1. magnesium fluoride (MgF2) (#60): DFT (r2SCAN) εs 5.4 [measured: MgF2 (phase not stated): static permittivity 5.5 (at radar frequencies)]
2. Cl2FSb (#2): r²SCAN+rVV10 εs 8.4
3. calcium zirconium borate (CaZr(BO3)2) (#148): r²SCAN+rVV10 εs 11.3
4. BKMgO3 (#198): DFT (r2SCAN) εs 5.9
5. F6Rb3Tl (#14): DFT (r2SCAN) εs 7.2
6. CaC2-type barium carbide: hybrid DFT (HSE06) εs 11.1
7. bismuth triborate (BiB3O6) (#5): hybrid DFT (HSE06) εs 4.7 [measured: BiB3O6 (α, C2): static permittivity 13.8 (single crystal, 298 K, eps33 component, constant stress, impedance method)]
8. CsH4O5Sb (#23): hybrid DFT (HSE06) εs 8.3
9. Ga2Se2Te (#9): DFT (r2SCAN) εs 11.3
10. AlBe2F7 (#176): r²SCAN+rVV10 εs 3.4
11. Bi2Cl5F3Rb2 (#38): r²SCAN+rVV10 εs 20.0
12. pyrite-type MgSe2 (#205): r²SCAN+rVV10 εs 9.9
13. magnesium oxalate (MgC2O4) (#14): hybrid DFT (HSE06) εs 7.5
14. AuO3P (#20): r²SCAN+rVV10 εs 4.7
15. Ca3Ga2Ti3O12 (Ia-3d): DFT (r2SCAN) εs 11.9
16. Br4HgPb (#12): r²SCAN+rVV10 εs 17.0